A surface Si atom (bonded to 3 N, and to C of the adsorbate; 0.2 Å below the adsorbate-free surface's top heavy atom; one of 2 alike) beside reacted AlMe2Cl (split into Al (on N), 2 × CH3 (on Si) and Cl (on Si)) on clean (0001) surface of β-Si3N4 (surface coverage 0.67 nm⁻²) was studied in r2SCAN+rVV10 (remark: the surface is metastable, as it has a lower form; other products may be lower), where its min. Si-N bond distance equals 1.73 Å, its largest bonded Si–N distance equals 1.78 Å and its bond length between surface Si and adsorbate C equals 1.87 Å.